{"compound": "Sn3Pd2RhYLa2 (010)", "space_group": "Amm2, orthorhombic", "system": "slab thickness = 13.1 Å", "method": "r2SCAN+SOC", "work function [eV]": 2.64}
{"compound": "barium niobium rhodium oxide BaNbRhO6", "space_group": "P312, trigonal", "system": "(11-20) surface plane, slab thickness = 7.9 Å", "method": "LDA", "electron affinity [eV]": 5.69}
{"compound": "ZrSn3S4Se4", "space_group": "C2/m", "system": "Cl substituting for S (next to 3 Sn), 1 in 8", "method": "r²SCAN", "lattice constant a [Å]": 13.16, "lattice constant b [Å]": 7.554, "lattice constant c [Å]": 7.708, "mean distance from the doped site to its 3 nearest neighbours [Å]": 2.805, "change in volume per atom [%]": 1.107}
{"compound": "intermetallic Y3CuAl3", "space_group": "P-1, triclinic", "system": "neutral vacancy on the Cu sublattice (V_Cu), supercell size: 28 atoms", "method": "r²SCAN", "mean outward shift of the defect site's first shell of neighbours [Å]": 0.107, "largest shift of a host atom [Å]": 0.215}